Simulation summary

Q: What does phonons alone in r2SCAN, at 300 K give for hexagonal Al3Cu2Dy (space group P6/mmm, #191)?
A: The electron mean free path λ at 300 K (r2SCAN) is 14.0 nm.

Q: What does phonons alone in r2SCAN, at 300 K give for β-HV2 (space group C2/m, #12)?
A: The electron mean free path λ at 300 K (r2SCAN) is 3.9 nm.

Q: What does phonons alone in r2SCAN, at 300 K give for rhombohedral B2C2Ti3 (space group R-3m, #166)?
A: The electron mean free path λ at 300 K (r2SCAN) is 26.8 nm.

Task: estimate the phonons alone in r2SCAN, at 300 K result for La2NbIr3Be12 (space group P6/mmm).
Answer: electron mean free path λ at 300 K (r2SCAN) 9.2 nm

Task: estimate the phonons alone in r2SCAN, at 300 K result for tetragonal Al4CuLu (space group I4/mmm, #139).
Answer: electron mean free path λ at 300 K (r2SCAN) 18.1 nm

Task: estimate the phonons alone in r2SCAN, at 300 K result for CaAu4Zn2 (space group I4/mmm).
Answer: electron mean free path λ at 300 K (r2SCAN) 9.1 nm